First-principles data

With r2SCAN, we obtain for Cu4HgSn in F-43m, No. 216 a net spin moment of 0.00 Bohr magnetons per atom. Calculations on SnTe3 in P4/mmm, No. 123 with r2SCAN+rVV10 yield a bulk modulus of 50 GPa.